Calculated properties

* Ba₂CuAu₃P₈ in C2: PBEsol enthalpy of mixing ΔH_mix from the Fddd end members BaAu₂P₄ and BaCu₂P₄ 1.487 meV atom⁻¹
* Pd4AuZn5 in P4/mmm, neutral Zn-on-Au antisite, 40-atom cell, from the pure elements: MACE-MPA-0 (machine-learned potential) ΔEf 0.37 eV
* RuNi4 in I4/m, (110) surface, 7.9 Å film: HSE06 calculated energy gap 0.00 eV
* NbIrCuAl in F4̄3m: r²SCAN unit cell dimension a 6.161 Å, mass density 10.67 g/cm³, mean NN distance 2.668 Å, shortest interatomic distance d_min 2.668 Å
* Mn₃Si in Pmmn, (100) surface, 6.1 Å thick film: PBEsol (remark: doubtful) net magnetization 0.14 μB/atom
* HfPt₄Se₁₀ in P3̄m1, neutral Pt monovacancy (site 1 of 2), supercell size: 45 atoms: HISS average DOS within approximately ±0.4 eV of the Fermi level 0.068 states/eV per atom
* LaPdCuSn₂ in P4/nmm, (100) surface, 6.7 Å thick film: r²SCAN+rVV10 surface energy 1.32 J/m^2
* SrRhGa in P4/nmm, (100) surface, 13.1 Å thick film: HSE06 (remark: doubtful: it includes the strain energy of another functional's geometry) surface energy 1.01 J/m^2
* EuHg3, (0001) film, about 8 Å thick, with Cd for the outermost Eu: r²SCAN (remark: doubtful) average DOS within approximately ±0.2 eV of the Fermi level 0.469 states/eV per atom
* coesite (SiO₂), Yb replacing Si (site 1 of 2), site fraction 1/8: r²SCAN+D3(BJ)-ATM net μ_spin per cell 2 μB, maximum atom-resolved spin moment 1.079 μB
* CdO in Pmmn, neutral Cd vacancy (site 1 of 2), 24-atom cell, Cd-rich: LDA (remark: doubtful: it includes the strain energy of another functional's geometry) ΔEf 5.41 eV
* Ba4SiCl4 in C2/m, K substituting for Ba (next to 4 Cl and 2 Si), 1 in 12: r²SCAN+D4 (remark: doubtful) substitution energy E_sub 1.10 eV
* BaCuSn in P6̄m2, Co replacing Cu, site fraction 1/8: MACE-MPA-0 (machine-learned potential) substitution energy E_sub 0.62 eV
* VPt₅Ni₆ in Immm, neutral antisite vanadium on the Pt sublattice (site 2 of 3), supercell size: 36 atoms: r²SCAN mean outward displacement of first-shell atoms from the defect site -0.051 Å, maximum host-atom displacement 0.093 Å
* In3AlAs2Sb2 in Fmm2, neutral As vacancy, 32-atom cell: r²SCAN mean outward displacement of first-shell atoms from the defect site -0.157 Å, maximum host-atom displacement 0.705 Å
* AgAu₈Cu₆ in R3̄: PBEsol mass density 14.29 g/cm³, mean NN distance 2.563 Å, unit cell dimension a 7.304 Å, c-axis lattice parameter 15.58 Å, average bond length from Au to its 6 closest atoms 2.636 Å, average bond length from Ag to its 6 closest atoms 2.587 Å